- reaction of adsorbed Al(CH3)2 with adsorbed RhCl(CO)2 to form adsorbed Al(CH3)2Cl and Rh(CO)2 on Rh(111): harmonic transition-state theory on rev-vdW-DF2 (remark: this method missed its lab check on barriers) log10 of the forward rate constant in s⁻¹ at 200 °C, per site at unit coverages 8.7, log10 of the forward rate constant in s⁻¹ at 300 °C, per site at unit coverages 9.5, log10 of the forward rate constant in s⁻¹ at 400 °C, per site at unit coverages 10.0, log10 k_b (s⁻¹ per site, unit coverages) at 300 °C 10.8
- asymmetric 61.9° grain boundary (1 -5 5)/(-7 -1 1) (Σ17) in bcc W: r2SCAN + Landauer transport (remark: this method missed its lab check; a lower structure may exist) resistance–area product (RA) 1.62 fΩ m², electron reflection coefficient R (mean), (1 -5 5) side incidence 56.3 %, electron reflection coefficient R (mean), (-7 -1 1) side incidence 59.4 %, Landauer conductance per unit cross-sectional area 0.3569 ×10¹⁵ S/m²